Calculated properties

antipolar orthorhombic (Pbca) ZrO2 with Sr on 6.25% of the cation sites and compensating vacancies on 3.12% of the O sites, clamped to the polar phase's (001) plane at +2% biaxial strain, in its own lowest orientation, one quasi-random Zr30Sr2O62 cell; r²SCAN+rVV10; effective CN of Sr 7.3; mean bond length around Sr 2.552 Å; effective CN of Zr 6.5; mean bond length around Zr 2.146 Å; effective CN of O 3.2; mean bond length around O 2.147 Å